Calculated properties

- Ti2TaCo3 (space group P4/mmm): r2SCAN meta-GGA heat of formation -0.21 eV per atom
- Sn2S3, Cl substituting for S (2-fold site) in a sheet, 1 in 18: r2SCAN+D3(BJ) E_vac − EF 4.47 eV
- InZnPt2Sr (space group I-4m2, no. 119), neutral vacant platinum site, 25-atom cell, from the pure elements: PET-MAD-S 1.6 (machine-learned potential) defect formation enthalpy ΔHf 1.81 eV
- ordered Ta0.5Nb0.5W(110) surface (space group Fm-3m, no. 225), 11.3 Å film: DFT (PBEsol) near-Fermi-level density of states (DOS, window half-width ≈ 0.2 eV) 0.787 states/eV per atom
- MoTi2Si2 (space group P4/mbm, no. 127), neutral vacant molybdenum site, 40-atom cell: r2SCAN meta-GGA near-Fermi-level density of states (DOS, window half-width ≈ 0.4 eV) 0.478 states/eV per atom
- Ni(111) surface, 8.0 Å film: r2SCAN meta-GGA near-Fermi-level density of states (DOS, window half-width ≈ 0.2 eV) 1.215 states/eV per atom, spin polarization near EF -76.04 %, largest local magnetic moment (spin contribution) 0.787 Bohr magnetons
- MoRb2Cl4Br2 (space group I4/mmm, no. 139): r2SCAN meta-GGA magnetic moment 0.22 μ_B/atom
- RhFeTi4 (space group P4/mmm, no. 123): HSE06 hybrid DFT near-Fermi-level density of states (DOS, window half-width ≈ 0.2 eV) 0.523 states/eV per atom
- SnZrScC (space group P6_3mc, no. 186): GAM calculated band-gap energy 0.00 eV
- Pt5ScSi (space group P4/mmm, no. 123): r2SCAN meta-GGA near-Fermi-level density of states (DOS, window half-width ≈ 0.4 eV) 0.323 states/eV per atom
- Ca2Au4Ga3Sn (space group C222), Cu substituting for Au (site 3 of 3), 1 in 12: r2SCAN+SOC near-Fermi-level density of states (DOS, window half-width ≈ 0.4 eV) 0.370 states/eV per atom
- MnFeNi5Ga (space group Amm2): DFT (PBEsol) near-Fermi-level density of states (DOS, window half-width ≈ 0.4 eV) 1.084 states/eV per atom, spin polarization near EF -14.75 %, G_VRH 77.78 GPa, Young's modulus (Voigt–Reuss–Hill average) 204.9 GPa, highest Γ-point phonon frequency of the simulation cell 299.1 1/cm, largest local magnetic moment (spin contribution) 2.861 Bohr magnetons
- Zn2SnCd2Te5 (space group Cm, no. 8), neutral zinc on the cadmium site, 30-atom cell, from the pure elements: HSE06 hybrid DFT defect formation enthalpy ΔHf 0.02 eV
- InAgY4 (space group P4/mmm, no. 123): PET-OMat-S (machine-learned potential) heat of formation -0.28 eV per atom
- BiTlNaCs (space group R3m, no. 160), tin substituting for bismuth, 1 in 8: r2SCAN+D3(BJ)-ATM (remark: doubtful: the moment doesn't fit the electron count, so bands are partly filled on this k-mesh) total magnetic moment per cell 0.818 Bohr magnetons, largest local magnetic moment (spin contribution) 0.221 Bohr magnetons
- Mg3Au2Zn (space group P4/mmm), (101) surface, 9.4 Å film: r2SCAN meta-GGA E_vac − EF 3.90 eV